First-principles data

Compound & Symmetry & Case & Method & Remark & Result \\
\hline
alpha-alumina & R$\bar{3}$c & vacancy–C complex (VO–CAl), total magnetic moment 0 μB for q = +3 and 1 μB for q = +2, metastable configuration at q = +2 & HSE06 hybrid DFT & it has rearranged away from the named sites; one charge is never the lowest (negative U); an unsure charge correction; such values missed their lab check & E(q = +3, R$_{eq}$ of q = +2) − E(q = +3, R$_{eq}$ of q = +3) 1.76 eV; S$_{HR}$ in charge state +3, from the geometry of charge state +2 28; accepting-mode phonon energy ħΩ for charge state +3, along the +3/+2 configuration coordinate 57 meV; E(q = +2, R$_{eq}$ of q = +3) − E(q = +2, R$_{eq}$ of q = +2) 1.70 eV; S$_{HR}$ in charge state +2, from the geometry of charge state +3 27; accepting-mode phonon energy ħΩ for charge state +2, along the +3/+2 configuration coordinate 57 meV \\
β-gallium oxide & C2/m & vacancy–Al complex (VO–AlGa), Ga site: 6-fold O coordination, mean distance 2.00 Å, O site: 3-fold Ga coordination, mean distance 1.87 Å, net moment 1 μB (q = +1) and 0 μB (q = 0), metastable geometry for q = +1 & HISS & one charge is never the lowest (negative U); the pair isn't bound at some charges; such values missed their lab check & E(q = +1, R$_{eq}$ of q = 0) − E(q = +1, R$_{eq}$ of q = +1) 1.44 eV; S$_{HR}$ in charge state +1, from the geometry of charge state 0 47; accepting-mode phonon energy ħΩ for charge state +1, along the +1/0 configuration coordinate 26 meV; E(q = 0, R$_{eq}$ of q = +1) − E(q = 0, R$_{eq}$ of q = 0) 1.59 eV; S$_{HR}$ in charge state 0, from the geometry of charge state +1 43; accepting-mode phonon energy ħΩ for charge state 0, along the +1/0 configuration coordinate 33 meV \\